Calculated properties

Within PET-OMAD-S (machine-learned potential), Li4Ca4SbPAs2 (space group Fmm2) (remark: doubtful: the cell and its end members may not have kept one structure) is found to have a ΔE_mix vs. Pmm2 Li2Ca2PAs and Pmm2 Li2Ca2SbAs of 10.50 meV per atom.